Q: What does scalar-relativistic PBE0 give for the isolated neutral O–Ne diatomic system (lowest electronic state found, classical scattering by the repulsive part of the potential, by centre-of-mass energy) (remark: not checked against measurements)?
A: The momentum-transfer cross section at 100 eV is 1.48 Å², the momentum-transfer cross section at 300 eV is 0.814 Å², the momentum-transfer cross section at 1000 eV is 0.353 Å² and the momentum-transfer cross section at 3000 eV is 0.127 Å².